First-principles data

- cubic C (#227), Pd on a lattice site, charge -2, spin 1, about C3v symmetry, nucleus: C with 4 C at 1.54 to 1.56 Å, 2.97 Å from the atom with the most spin, mean of 3 alike: hybrid DFT (HSE06) carbon-13 contact hyperfine coupling 5.57 MHz, dipolar ¹³C hyperfine coupling constant T (A∥ = a_iso + 2T) -0.49 MHz, spin-up minus spin-down electron count in the atom's Voronoi cell 0.015 electrons, site-projected net spin of s character (PAW sphere) 0.002 electrons, spin-up minus spin-down p occupation in the atom's PAW sphere 0.009 electrons
- 4H-SiC, complex of a S substitutional on C and a C interstitial, 4H polytype, charge +1, spin 1/2, on the hexagonal site of C, about C1 symmetry, nucleus: C with 4 Si at 1.86 to 1.89 Å, 2.69 Å from the atom with the most spin: hybrid DFT (HSE06) carbon-13 contact hyperfine coupling 25.7 MHz, dipolar ¹³C hyperfine coupling constant T (A∥ = a_iso + 2T) 2.95 MHz, spin-up minus spin-down electron count in the atom's Voronoi cell 0.028 electrons, site-projected net spin of s character (PAW sphere) 0.004 electrons, spin-up minus spin-down p occupation in the atom's PAW sphere 0.014 electrons